According to r2SCAN, TaGa2O5 in Pna2_1, #33 has a mean atomic volume of 11.8 A^3/atom.
At the PBEsol+DMFT at 600 K with a fixed double counting, paramagnetic level, Co6Ir2B in P42/m (double counting: fixed, bands: pbesol, kelvin: 600) shows a gap in the paramagnetic DMFT spectral function of 0.0 eV, a m*/m_band (DMFT) of 2.97, a DMFT Sommerfeld coefficient Cel/T per formula unit of 226.7 mJ/(mol K²), a max. long-lived local moment mz (DMFT, PM phase) of 1.22 μ_B and a largest single-axis instantaneous local moment from dynamical mean-field theory of 1.75 μ_B.
According to r2SCAN+rVV10, GdBrCl in Pm has a K0 of 21 GPa.
At the r2SCAN level, LuGdO3 in Pnma, #62 shows a computed energy band gap of 4.31 eV.